Crystal  Symmetry  System  experimental value  Functional  Remark  Result
tetragonal ordered Sn<sub>0.125</sub>Si<sub>0.875</sub>  P-4m2, no. 115  +0.5% isotropic strain within the (001) plane  -  PBEsol on HSE06 bands + spin-orbit coupling  doubtful  directionally averaged electron mobility at 300 K 798.4 cm2/V·s; mean μ<sub>e</sub> in the strained plane at 300 K 1158 cm2/V·s; electron mobility perpendicular to the strained plane at 300 K 78.20 cm2/V·s; μ<sub>h</sub> (300 K, directional average) 2250 cm2/V·s; in-plane averaged hole mobility μ<sub>h</sub> (strained plane, T = 300 K) 2395 cm2/V·s; hole mobility μ<sub>h</sub> normal to the plane of strain at 300 K 1959 cm2/V·s
rhombohedral HfMgN<sub>2</sub>  R-3m, no. 166  uniaxial strain ε = -0.5% along [0001]  -  PBEsol on HSE06 bands + spin-orbit coupling  -  directionally averaged electron mobility at 300 K 292.0 cm2/V·s; μ<sub>e</sub> along the stress axis at 300 K 279.8 cm2/V·s; mean electron mobility transverse to the applied stress at 300 K 298.0 cm2/V·s; μ<sub>h</sub> (300 K, directional average) 80.83 cm2/V·s; hole mobility along the stress direction at 300 K 64.97 cm2/V·s; 300 K mobility of holes averaged over directions perpendicular to the stress 88.76 cm2/V·s
tetragonal Al<sub>2</sub>CS  P-4m2, no. 115  pressure: 6 GPa  -  PBEsol on HSE06 bands + spin-orbit coupling  -  directionally averaged electron mobility at 300 K 997.5 cm2/V·s; ab-plane electron mobility μ<sub>e</sub> at T = 300 K 996.9 cm2/V·s; 300 K electron mobility along the crystallographic c-axis 998.9 cm2/V·s; μ<sub>h</sub> (300 K, directional average) 192.8 cm2/V·s; in-plane (ab) hole mobility at 300 K 133.7 cm2/V·s; hole drift mobility μ<sub>p</sub> (∥ c, T = 300 K) 310.9 cm2/V·s
antifluorite Na<sub>2</sub>S  -  -  -  PBEsol on HSE06 bands + spin-orbit coupling  -  directionally averaged electron mobility at 300 K 88.98 cm2/V·s
c-BN  -  -  electron mobility 200 cm²/(V s) (zincblende, n-type, highest achieved, donor density 6e16 cm-3), hole mobility 500 cm²/(V s) (cubic, 300 K, p-type, acceptor concentration 5e18 cm-3)  PBEsol on HSE06 bands + spin-orbit coupling  -  directionally averaged electron mobility at 300 K 1241 cm2/V·s; μ<sub>h</sub> (300 K, directional average) 367.9 cm2/V·s
trigonal Ca<sub>2</sub>Se<sub>3</sub>Sr  P-3m1, no. 164  -  -  PBEsol on HSE06 bands + spin-orbit coupling  -  directionally averaged electron mobility at 300 K 60.37 cm2/V·s; ab-plane electron mobility μ<sub>e</sub> at T = 300 K 60.23 cm2/V·s; 300 K electron mobility along the crystallographic c-axis 60.66 cm2/V·s; μ<sub>h</sub> (300 K, directional average) 34.33 cm2/V·s; in-plane (ab) hole mobility at 300 K 32.98 cm2/V·s; hole drift mobility μ<sub>p</sub> (∥ c, T = 300 K) 37.02 cm2/V·s
rhombohedral MgN<sub>2</sub>Zr  R-3m, no. 166  -2% isotropic strain within the (0001) plane  -  PBEsol on HSE06 bands + spin-orbit coupling  -  directionally averaged electron mobility at 300 K 321.7 cm2/V·s; mean μ<sub>e</sub> in the strained plane at 300 K 332.8 cm2/V·s; electron mobility perpendicular to the strained plane at 300 K 299.4 cm2/V·s; μ<sub>h</sub> (300 K, directional average) 119.4 cm2/V·s; in-plane averaged hole mobility μ<sub>h</sub> (strained plane, T = 300 K) 153.4 cm2/V·s; hole mobility μ<sub>h</sub> normal to the plane of strain at 300 K 51.37 cm2/V·s
rhombohedral Sc<sub>2</sub>Se<sub>3</sub>  R-3m, no. 166  -  -  PBEsol on HSE06 bands + spin-orbit coupling  -  directionally averaged electron mobility at 300 K 43.95 cm2/V·s; ab-plane electron mobility μ<sub>e</sub> at T = 300 K 47.44 cm2/V·s; 300 K electron mobility along the crystallographic c-axis 36.98 cm2/V·s; μ<sub>h</sub> (300 K, directional average) 34.96 cm2/V·s; in-plane (ab) hole mobility at 300 K 17.30 cm2/V·s; hole drift mobility μ<sub>p</sub> (∥ c, T = 300 K) 70.29 cm2/V·s
monoclinic AlInN<sub>4</sub>Sc<sub>2</sub>  C2/m, no. 12  uniaxial strain ε = -2.4% along [100]  -  PBEsol on HSE06 bands + spin-orbit coupling  -  directionally averaged electron mobility at 300 K 163.4 cm2/V·s; μ<sub>e</sub> along the stress axis at 300 K 141.9 cm2/V·s; mean electron mobility transverse to the applied stress at 300 K 174.1 cm2/V·s; μ<sub>h</sub> (300 K, directional average) 82.02 cm2/V·s; hole mobility along the stress direction at 300 K 173.0 cm2/V·s; 300 K mobility of holes averaged over directions perpendicular to the stress 36.55 cm2/V·s
trigonal HfN<sub>2</sub>Zn  P3m1, no. 156  uniaxial strain ε = +1.5% along [0001]  -  PBEsol on HSE06 bands + spin-orbit coupling  -  directionally averaged electron mobility at 300 K 21.55 cm2/V·s; μ<sub>e</sub> along the stress axis at 300 K 11.44 cm2/V·s; mean electron mobility transverse to the applied stress at 300 K 26.61 cm2/V·s; μ<sub>h</sub> (300 K, directional average) 119.6 cm2/V·s; hole mobility along the stress direction at 300 K 56.79 cm2/V·s; 300 K mobility of holes averaged over directions perpendicular to the stress 151.0 cm2/V·s
1T-HfS<sub>2</sub>  -  pressure: 4.5 GPa  -  PBEsol on HSE06 bands + spin-orbit coupling  -  directionally averaged electron mobility at 300 K 42.64 cm2/V·s; ab-plane electron mobility μ<sub>e</sub> at T = 300 K 53.98 cm2/V·s; μ<sub>h</sub> (300 K, directional average) 62.65 cm2/V·s; in-plane (ab) hole mobility at 300 K 31.67 cm2/V·s; hole drift mobility μ<sub>p</sub> (∥ c, T = 300 K) 124.6 cm2/V·s
hexagonal AsBe<sub>2</sub>K<sub>2</sub>P  P-6m2, no. 187  -  -  PBEsol on HSE06 bands + spin-orbit coupling  -  directionally averaged electron mobility at 300 K 84.39 cm2/V·s; ab-plane electron mobility μ<sub>e</sub> at T = 300 K 98.91 cm2/V·s; 300 K electron mobility along the crystallographic c-axis 55.36 cm2/V·s; μ<sub>h</sub> (300 K, directional average) 48.66 cm2/V·s; in-plane (ab) hole mobility at 300 K 72.97 cm2/V·s; hole drift mobility μ<sub>p</sub> (∥ c, T = 300 K) 0.037 cm2/V·s
wurtzite GaN  P63mc  -1.2% uniaxial strain along [11-20]  unstrained GaN (wurtzite, P63mc): electron mobility 0.1 m²/(V s) (300 K), hole mobility 30 cm²/(V s)  PBEsol on HSE06 bands + spin-orbit coupling  -  directionally averaged electron mobility at 300 K 1757 cm2/V·s; μ<sub>e</sub> along the stress axis at 300 K 1763 cm2/V·s; mean electron mobility transverse to the applied stress at 300 K 1753 cm2/V·s; μ<sub>h</sub> (300 K, directional average) 110.8 cm2/V·s; hole mobility along the stress direction at 300 K 226.5 cm2/V·s; 300 K mobility of holes averaged over directions perpendicular to the stress 52.91 cm2/V·s
tetragonal AgCsMgTe<sub>2</sub>  I-4m2, no. 119  -  -  PBEsol on HSE06 bands + spin-orbit coupling  -  directionally averaged electron mobility at 300 K 201.7 cm2/V·s; ab-plane electron mobility μ<sub>e</sub> at T = 300 K 207.7 cm2/V·s; 300 K electron mobility along the crystallographic c-axis 189.5 cm2/V·s
tetragonal Mg<sub>2</sub>PRb<sub>2</sub>Sb  P4mm, no. 99  -  -  PBEsol on HSE06 bands + spin-orbit coupling  -  directionally averaged electron mobility at 300 K 225.3 cm2/V·s; ab-plane electron mobility μ<sub>e</sub> at T = 300 K 230.3 cm2/V·s; 300 K electron mobility along the crystallographic c-axis 215.3 cm2/V·s; μ<sub>h</sub> (300 K, directional average) 35.45 cm2/V·s; in-plane (ab) hole mobility at 300 K 49.95 cm2/V·s; hole drift mobility μ<sub>p</sub> (∥ c, T = 300 K) 6.440 cm2/V·s
trigonal LiSe<sub>2</sub>Y  P-3m1, no. 164  -  -  PBEsol on HSE06 bands + spin-orbit coupling  -  directionally averaged electron mobility at 300 K 30.65 cm2/V·s; ab-plane electron mobility μ<sub>e</sub> at T = 300 K 37.46 cm2/V·s; 300 K electron mobility along the crystallographic c-axis 17.05 cm2/V·s; μ<sub>h</sub> (300 K, directional average) 36.43 cm2/V·s; in-plane (ab) hole mobility at 300 K 49.52 cm2/V·s; hole drift mobility μ<sub>p</sub> (∥ c, T = 300 K) 10.26 cm2/V·s